First-principles data

Task: estimate the r2SCAN ΔSCF result for the H–O complex (H<sub>i</sub>–O<sub>i</sub>) in C-type yttrium sesquioxide (charge -1, atom: Y with 1 H at 2.12 Å and 7 O at 2.28 to 2.42 Å, 2.1 Å from the defect) (remark: such values missed their lab check, which had only other elements).
Answer: Y 3d core-level shift relative to the same site in the perfect crystal -0.21 eV, Y 3d BE shift referenced to the mean over Y sites in the pristine host -0.24 eV, initial-state Y 3d binding-energy shift with respect to the corresponding site in the pristine crystal -0.17 eV and screening contribution to the Y 3d binding-energy shift with respect to the corresponding site in the pristine crystal -0.04 eV

Task: estimate the r2SCAN ΔSCF on HSE06 geometries result for a Y atom (bonded to 6 O at 2.17 to 2.45 Å; 0.3 Å into the amorphous SiO2 from the interface) in a stack of amorphous Y2O3 on amorphous SiO2 (remark: atoms' shifts narrowly missed their lab check; one small model of the interface; includes this model's interface dipole).
Answer: Y 3d core-level shift with respect to the mean binding energy in the a-Y<sub>2</sub>O<sub>3</sub> interior 0.69 eV

Q: What does HSE06 ΔSCF on r2SCAN geometries give for the F–Y complex (FO–YTi) in anatase titanium(IV) oxide (charge 0, atom: Y with 5 O at 2.12 to 2.23 Å and 1 F at 2.25 Å, part of the defect) (remark: such values missed their lab check, which had only other elements)?
A: The Y 3d core-level shift with respect to Y_Ti in the -1 charge state is 0.53 eV.